the reaction CH3CHCHC* → CH2CHCHC* + H* on Al/Ni-terminated NiAl(110) | RPBE//rev-vdW-DF2 (remark: not checked against measurements) | reaction energy (each species adsorbed separately) 0.29 eV